Computed values

Formula & Symmetry & Case & Functional & Remark & Result \\
\hline
ScRh4In3 & R-3m, No. 166 & +4.5% shear strain between [1-100] and [0001] & HSE06 & doubtful: the average over energy may be far from the value at the Fermi level itself, and can even change the other way & density of states N(E) averaged over approximately EF ± 0.2 eV 0.328 states/eV per atom \\
Ti5RuFe4 & P4/mmm, No. 123 & - & PBEsol & - & a 2.946 Å; lattice parameter c 14.69 Å; crystal density 7.343 g/cm^3; mean nearest-neighbor separation 2.543 Å \\
Lu3PdNi2 & P4/mmm, No. 123 & - & PBEsol+DMFT & - & largest lasting magnetic moment of any d shell in the paramagnetic regime 0.074 μ_B; largest unscreened (instantaneous) d-shell local moment 1.011 μ_B; quasiparticle mass enhancement 1/Z 1.136 \\
WCoNi2Al4 & P4/mmm & - & LDA & - & density of states N(E) averaged over approximately EF ± 0.2 eV 0.650 states/eV per atom; spin polarization near EF -19.99 %; largest on-site spin moment 0.558 μ_B \\